At the derived from harmonic phonons (r²SCAN+U, with PBEsol+U's Born charges) level, ilmenite-type NiTiO3 shows a harmonic CV per unit volume at 298 K from r2SCAN with a Hubbard U correction of 3.07 MJ/(m³·K). At the r²SCAN+rVV10 level, Ca2Pd2In in C2/c, No. 15 shows a ρ of 6.00 g/cm³, an energy above the convex hull of competing phases of -35 meV/atom, a cohesive energy of 3.94 eV/atom and a DOS(EF) of 0.28 per eV per atom.